DFT results

- monoclinic Mg<sub>2</sub>FeTi<sub>3</sub>N<sub>6</sub> (C2/m), (100) slab, slab: large: RPBE ΔE_H (RPBE) -0.51 eV, DFT-RPBE OH adsorption energy -0.01 eV, RPBE-calculated ΔE<sub>ads</sub>(H) − ΔE<sub>ads</sub>(OH) -0.49 eV